Computed values

## bare TiN(100), reaction WCl5 → WCl4* + Cl* at a full inhibitor layer of aniline (bound by aniline → C6H6N* + ½ H2; 4.5 per nm²), less one molecule per cell,, 1.78 nm² cell, gas at 10 Pa
transition-state theory on r2SCAN+rVV10 results
remark: not checked against measurements; from a constrained structure, not a true saddle; with estimated vibrations
log10 of the backward rate constant (s⁻¹) at 400 °C: 4.0
lg of the reactive collision probability at the surface at 400 °C: 0.0